Simulation summary

Calculations on CdH4 (#1) with r²SCAN+rVV10 yield an E_form of 0.1 eV atom⁻¹.
Calculations on the 237Np nuclear gamma resonance (NGR) spectrum of F7NpRb3 (#8) with DFT (r2SCAN) yield a Np isomer shift relative to NpAl2 of -6 mm/s.
With DFT (r2SCAN), we obtain for As3Rh4Sr2Ti (#115) a calculated Eg of 0.0 eV.
With hybrid DFT (HSE06), we obtain for Cl3SrTl (#63) a calculated smallest direct band-gap energy Eg,dir of 5.14 eV, a calculated Eg^SOC of 4.69 eV and a calculated smallest same-k valence-to-conduction gap with SOC of 4.93 eV.
Calculations on Ca8Ga2Sn (#12) with DFT (r2SCAN) yield an average volume per atom of 32 Å^3/atom.
Calculations on In3Mg3NiRh2 (#189) with DFT (r2SCAN) (remark: metallic, and in good metals electrons carry most of the heat) yield a bulk-to-shear modulus ratio of 2.58, a longitudinal elastic wave velocity (vl) of 4.55 km/s, a vt of 2.30 km/s, a Debye sound velocity vD of 2.58 km/s, a T_Debye of 296 K and a minimum lattice thermal conductivity κ_min of 0.76 W m-1 K-1.
Calculations on CeCs4O4 (#12) with r²SCAN+rVV10 shifted to the HSE06 gap yield a RI (long-wavelength limit) of 1.95, a high-frequency dielectric constant of 3.80, a refractive index at a wavelength of 589 nm of 2.01, a birefringence in the long-wavelength limit of 0.090, a refractive-index anisotropy at 589 nm of 0.101 and an Abbe number Vd of 21.
Calculations on BLaRu2Zn2 (#123) with DFT (r2SCAN) yield a mean La Bader volume of 21.5 Å³, a mean Ru Bader volume of 17.9 Å³, a mean Zn Bader volume of 15.8 Å³ and a mean B Bader volume of 9.2 Å³.
Calculations on AuO6Tm3 (#2) with r²SCAN shifted to the HSE06 gap yield a refractive index for 589 nm light polarised at an angle of 37° to the a-axis of 1.96, a refractive index (589 nm, 25° from c) of 2.19 and a principal refractive index at 589 nm (12° from b) of 2.29.
With DFT (r2SCAN), we obtain for Y2Au4ZnSi3 (P-4m2) (remark: metallic, and in good metals electrons carry most of the heat) a bulk-to-shear modulus ratio of 3.00, a longitudinal elastic wave velocity (vl) of 4.24 km/s, a vt of 2.03 km/s, a Debye sound velocity vD of 2.29 km/s, a T_Debye of 257 K and a minimum lattice thermal conductivity κ_min of 0.66 W m-1 K-1.
Calculations on CaLaMgSn (#216) with DFT (r2SCAN) yield a Sn 5p orbital occupancy per atom of 3.4 and a Sn 5p-band center vs. EF (occupied states) of -2.20 eV.
Calculations on CaPtZn (#62) with DFT (r2SCAN) yield a reflectance trough wavelength of 690 nm and a R_min at the reflectivity dip of 51 %.